First-principles data

## In₂Sc₅Zr (Pbam, #55)
r²SCAN results
DOS at the Fermi level: 0.71 per eV per atom

## TiVCu4In2 (P4/mmm)
r²SCAN results
V NQCC (absolute value): 1.40 MHz
position of the highest-frequency peak in the vanadium NQR spectrum: 0.270 MHz
EFG tensor eigenvalue V_zz for Cu: 1.23 ×10²¹ V/m²
η of the EFG at Cu: 0.50
Cu NQCC (absolute value): 6.54 MHz
position of the highest-frequency peak in the copper NQR spectrum: 3.40 MHz

## InSr₆Zn₅ (Cmmm, #65)
r²SCAN results
volume-normalised absorption cross-section of a small spherical particle in water over 400–700 nm: 35 μm²/μm³
volume-normalised absorption cross-section of a small spherical particle in water over 700–1350 nm: 7.4 μm²/μm³

## NiPd₂Sn₆ (P2₁/c, #14)
r²SCAN results
plasma frequency: 4.13 eV
rms electron group velocity at E_F: 6.08 ×10⁵ m/s
product of resistivity and mean free path: 18.8 ×10⁻¹⁶ Ω m²
lowest Drude plasma frequency: 3.73 eV
largest intraband plasma frequency: 4.68 eV
best-axis ρλ: 15.4 ×10⁻¹⁶ Ω m²

## Ge₂S₅Tl₂ (C2/c, #15)
r2SCAN+rVV10 results
Ge–S nearest-neighbor distance: 2.14 Å
Tl–S nearest-neighbor distance: 3.02 Å

## Tl2MnUCl8 (P2/m)
HSE06 results
size of the largest magnetic moment inside any manganese atomic sphere: 4.39 Bohr magnetons
size of the largest magnetic moment inside any uranium atomic sphere: 1.87 Bohr magnetons

## C₁₀H₂₄Br₆Ga₂P₂ (P1̄, #2)
r2SCAN+rVV10 results
occupied H 1s band center relative to the valence band maximum: -4.77 eV
per-atom electron population of the occupied Br(4p) states: 5.4
occupied Br 4p band center relative to the valence band maximum: -1.09 eV

## C₄H₁₄F₆N₈S₂Si (P1̄, #2)
r2SCAN+rVV10 results
ΔE_f: -0.92 eV atom⁻¹

## K₂NdO₁₅P₅ (Cc, #9)
HSE06 results
remark: 4f levels left out
computed direct band gap: 7.28 eV

## CrGeZr (Pnma, #62)
r²SCAN results
plasma frequency: 2.71 eV
rms electron group velocity at E_F: 2.80 ×10⁵ m/s
product of resistivity and mean free path: 20.1 ×10⁻¹⁶ Ω m²
lowest Drude plasma frequency: 1.48 eV
largest intraband plasma frequency: 4.21 eV
best-axis ρλ: 8.70 ×10⁻¹⁶ Ω m²

## Cl₅KMgZn (C2/c, #15)
r2SCAN+rVV10 results
average net Bader charge per K atom: 0.87 e
average net Bader charge per Mg atom: 1.75 e
average net Bader charge per Zn atom: 1.19 e
average net Bader charge per Cl atom: -0.76 e

## Au₆ScY₂ (C2/m, #12)
r²SCAN results
DOS at the Fermi level: 0.50 per eV per atom

## BiO₃RbZn (P2₁/m, #11)
r²SCAN results
density of states effective mass for electrons: 1.3 m0
N_C (300 K): 3.5e+19 cm⁻³
energy separation to the next conduction band: 0.81 eV
m_h*: 6.8 m0
valence band DOS mass: 11 m0
N_V (300 K): 8.6e+20 cm⁻³

## delafossite AlAuO₂ (R3̄m, #166)
HSE06 results
computed direct band gap: 2.71 eV
computed energy gap including spin-orbit interaction: 1.67 eV
computed min. direct gap (incl. SOC): 2.42 eV

## CoNi₂Sn₄ (R3̄m, #166)
r²SCAN results
Co–Ni nearest-neighbor distance: 2.44 Å
Ni–Sn nearest-neighbor distance: 2.58 Å
Co–Sn nearest-neighbor distance: 2.68 Å

## CsNpPuO6 (C2/m)
r²SCAN results
energy above the convex hull: 39 meV per atom
cohesive energy: 5.73 eV atom⁻¹
ρ: 6.89 g cm⁻³

## ZrVO4 (I41/a)
r2SCAN+U results
V–O nearest-neighbor distance: 1.81 Å
Zr–O nearest-neighbor distance: 2.14 Å

## Ti4GaAlO2 (P-6m2)
r²SCAN results
remark: metallic, and in good metals electrons carry most of the heat
K/G: 1.67
longitudinal sound velocity: 7.64 km/s
transverse elastic wave velocity v_t: 4.41 km/s
Debye sound velocity v_D: 4.90 km/s
Debye temperature T_D: 624 K
κ_ph,min: 1.7 W m-1 K-1

## CaCu₂LaO₅ (P4/mmm, #123)
r²SCAN results
ΔE_f: -2.10 eV atom⁻¹

## HfTiZn6 (P-6m2)
r²SCAN results
Im ε_inter at ħω = 0.5 eV: 35
Im ε_inter at ħω = 0.75 eV: 37
Im ε_inter at ħω = 1 eV: 41
Im ε_inter at ħω = 1.25 eV: 24
Im ε_inter at ħω = 1.5 eV: 26
Im ε_inter at ħω = 2 eV: 17

## Y2CP (P1)
r²SCAN results
mean Bader atomic volume of yttrium: 15.4 Å3
mean Bader atomic volume of carbon: 14.8 Å3
mean Bader atomic volume of phosphorus: 30.2 Å3

## GaGe₅Mn₆Zr (P6̄m2, #187)
r²SCAN results
d(log moment)/d(log volume): 1.06
B: 138 GPa

## Cl₄F₂K₂U (P1̄, #2)
r2SCAN+U results
μ_0M_s: 0.10 T

## NaO₃Ta (Cmcm, #63)
HSE06 results
computed direct band gap: 3.93 eV
computed energy gap including spin-orbit interaction: 3.82 eV
computed min. direct gap (incl. SOC): 3.85 eV
expt.: NaO3Ta (orthorhombic, Pnma): band gap = 4.1 eV (direct)